DFT results

At the HSE06 on r2SCAN geometries level, a Zn atom (bonded to 4 O; 2.47 Å from the defect) at interstitial H (charge -1; as a hydroxyl; nearest metals Ga at 2.3 Å, Zn at 2.5 Å, Zn at 2.5 Å, Zn at 2.5 Å and Ga at 2.6 Å) in amorphous In-Ga-Zn-O (In:Ga:Zn = 4:2:3) (remark: such values missed their lab check; a learned potential made the glass; it may ionize in a larger cell; metals trap two of the electrons, and in HSE06 such forms are almost never as stable as charge +1) shows a nuclear quadrupole coupling constant C_Q of ⁶⁷Zn of -16.6 MHz. At the r2SCAN level, sulfur at the oxygen position adjacent to a vacant oxygen site in bixbyite indium oxide (Ia3̄) (in the lowest form on its migration path) (remark: a rival form or path lies close; not checked against measurements) shows a charge-state +2 relaxation volume, Fermi level pinned to the valence band edge of 11.7 Å3 and a relaxation volume in charge state +2 with the Fermi level at the conduction band minimum of 22.5 Å3. At the a collision-limit estimate on r2SCAN-D4//PBE0-D3(BJ) level, the gas-phase reaction Fe(thd)3 → Fe(thd)2 + thd (thd: 2,2,6,6-tetramethyl-3,5-heptanedionato) (remark: not checked against measurements; a ground state's spin is unsure) shows a log10 k∞ (s⁻¹), upper bound, 200 °C of -7.4, a log10 k∞ (s⁻¹), upper bound, 300 °C of -2.2 and a log10 k∞ (s⁻¹), upper bound, 400 °C of 1.4. At the LDA level, the polar Pca2₁ phase of HfO₂ with 6.25 cat.% Ce ((001) film at -2% biaxial strain, one quasi-random Hf30Ce2O64 cell, uniform polarization reversal through the tetragonal structure) (remark: not checked against measurements) shows a barrier height for polarization switching of 62.0 meV per formula unit, an energy of the switched state referenced to the as-built state, dopants staying on the same sites of 3.2 meV per formula unit and a c-axis spontaneous polarization, half the polarization change on switching of 58.8 μC/cm². According to r2SCAN, GaN (P63mc) (wurtzite structure, in shear on (11-20) along [0001], other stresses relaxed) has a bond distance r_Ga–N (bond with the largest elongation, shear strain 0%) of 1.949 Å, a bond distance r_Ga–N (bond with the largest elongation, shear strain 1.4%) of 1.951 Å, a bond distance r_Ga–N (bond with the largest elongation, shear strain 3.5%) of 1.955 Å, a bond distance r_Ga–N (bond with the largest elongation, shear strain 7%) of 1.963 Å, a bond distance r_Ga–N (bond with the largest elongation, shear strain 10.5%) of 1.973 Å and a bond distance r_Ga–N (bond with the largest elongation, shear strain 14%) of 1.986 Å. At the r2SCAN+rVV10 level, Pca2₁ ZrO₂ with Al on 3.12% and Ta on 3.12% of the cation sites (stress-free, one quasi-random Zr30AlTaO64 cell, uniform polarization reversal through the tetragonal structure) shows a mean anion displacement relative to the cations of 0.543 Å and an average dynamical charge per anion along the switching path of -1.97 e. According to LAK, Al₂Fe₃Si₄ (Cmcm) (r2SCAN structure, axes a < c < b) has a ρλ along the a axis at constant λ of 9.69 ×10⁻¹⁶ Ω m², a ρ₀λ product along b (constant mean free path approximation) of 227 ×10⁻¹⁶ Ω m², a ρ₀λ product along c (constant mean free path approximation) of 226 ×10⁻¹⁶ Ω m² and a resistivity times electron mean free path (same λ for all states, from the directional mean of the conductivity) of 26.8 ×10⁻¹⁶ Ω m². According to r2SCAN+rVV10, Cl-adsorbed cubic TaN(100) (θ = 20.8 Cl/nm², initially adsorbate-free surface) (0.77 nm² cell) (remark: a rebuilt layer, which a real surface needn't reach; r2SCAN+rVV10's magnetism here may be an artefact; the slab may be too thin; the starting surface has a lower form) has a work function of 5.95 eV and a change in surface work function compared with the surface before modification of 2.83 eV. According to PBEsol + Landauer transport, CsCl-structured RuAl(110) on both sides of 3.2 N atoms per square nanometre (listed from the bottom up, close-packed rows parallel) (remark: the same calculation in r2SCAN missed its lab check on sharp joins of pure metals; an idealized interface; a lower structure may exist) has an AR of 0.447 fΩ m², an average electron reflection coefficient of 37.9 % and an area-normalised Landauer conductance, G/A of 0.8474 ×10¹⁵ S/m². According to r2SCAN + Landauer transport, the hcp Ru(0001) / 3 atomic planes of Ta-terminated WC-type TaN(0001) / hcp Ru(0001) junction (listed from the bottom up, matched at 16:13:16 surface cells, strained by up to 1.4%, each crystal's close-packed rows turned from the last one's by 14° then 14°) (remark: this method missed its lab check on sharp joins of pure metals; an idealized interface; a layer is distorted or partly rebuilt; a lower structure may exist) has an AR of 1.14 fΩ m², an average electron reflection coefficient of 65.8 % and an area-normalised Landauer conductance, G/A of 0.5752 ×10¹⁵ S/m². According to HSE06 on r2SCAN geometries, an In atom (neighbours O at 2.11, 2.12, 2.12 and 2.30 Å; nearest metal Ga at 2.88 Å; 3.34 Å from the defect) at an O vacancy holding one H (charge 0; as H on metal; the missing O was bonded to 1 In and 2 Ga; nearest metals Ga at 1.6 Å, Ga at 1.7 Å, In at 2.9 Å, Ga at 3.1 Å and Ga at 3.2 Å) in amorphous indium gallium oxide with an atomic In:Ga ratio of 1:2 (remark: not checked against measurements; a learned potential made the glass; this method's Ga and In couplings were 30 to 70% too small in two measured radicals; the isotropic part lacks core polarization; this form is never the stable one in HSE06) has an isotropic hyperfine interaction with the indium-115 nucleus of 1380 MHz, a weakest principal hyperfine coupling to the indium-115 nucleus of 1313 MHz, a ¹¹⁵In hyperfine interaction along the principal axis of second-strongest coupling of 1315 MHz and a largest-magnitude principal value of the ¹¹⁵In hyperfine tensor of 1511 MHz. At the r2SCAN level, tetragonal SnO₂ (P42/mnm) doped with 5.7×10²⁰ cm⁻³ W (2.08% of the Sn sites) (periodic array of neutral dopants, at the undoped r2SCAN lattice, no spin-orbit coupling) (remark: not checked against measurements) shows a dopant scattering strength for electrons 1.07 eV from the band edge at scattering vector 0.57 Å⁻¹, as rms matrix element times cell volume of 37 eV Å³. At the scalar-relativistic LDA level, a neutral Na atom interacting with a neutral Tc atom in vacuum (lowest electronic state found, relative to the separate atoms) (remark: not checked against measurements) shows an interatomic potential at 0.5 Å of 938.1 eV, an interatomic potential at 0.6 Å of 513.1 eV, an interatomic potential at 0.7 Å of 300.1 eV, an interatomic potential at 0.8 Å of 188.0 eV, an interatomic potential at 0.9 Å of 122.1 eV and an interatomic potential at 1 Å of 80.18 eV. At the HSE06 at r2SCAN's lattice level, Ge on Al's site next to interstitial H in α-Al2O3 (R-3c) (charge 0, C3 symmetry) shows a hydrogen–germanium bond distance in the defect center of 1.481 Å. According to HSE06 on r2SCAN geometries, a Zn atom (bonded to 3 O and 1 H; to 4 O without the defect; 1.65 Å from the defect) at an O vacancy holding one H (charge -1; as H on metal; the missing O was bonded to 1 Ga and 2 Zn; nearest metals Zn at 1.6 Å, Ga at 1.7 Å, Zn at 2.1 Å, Zn at 2.8 Å and Zn at 3.7 Å) in low-density non-crystalline InGaZnO₄ (mass density 5.24 g/cm³) (remark: such values missed their lab check; a learned potential made the glass; it may ionize in a larger cell; metals trap two of the electrons, and in HSE06 such forms are almost never as stable as charge +1) has a nuclear quadrupole coupling constant C_Q of ⁶⁷Zn of -26.5 MHz. According to LAK with a full core hole on r2SCAN geometries, an O atom (neighbours Ga at 1.85 Å (which has 4 O), Ga at 1.89 Å (4 O), Ga at 2.05 Å (5 O); 3.57 Å from the defect) at an O vacancy (charge 0; the missing O was bonded to 2 Ga; nearest metals Ga at 1.3 Å, Ga at 1.6 Å, Ga at 3.0 Å, Ga at 3.5 Å and Ga at 3.7 Å) in amorphous Ga2O3 (1 eV broadening, energy scale calibrated to ZnO's measured peak) (remark: such values missed their lab check; a learned potential made the glass; includes a lasting rearrangement of the glass) has a photon energy at which the O K-edge absorption cross section first reaches 0.25 Mb of 532.57 eV, an intensity-weighted mean energy of the O K-edge absorption (528–548 eV) of 538.61 eV, an E_peak (O K-edge XAS, peak 1 of 4) of 534.5 eV, an absorption peak position E_peak at the O K edge (peak 2 of 4) of 536.6 eV, an O K-edge XANES peak position (peak 3 of 4) of 538.3 eV and a location of the 4th of 4 maxima in the O K-edge absorption cross-section of 543.8 eV.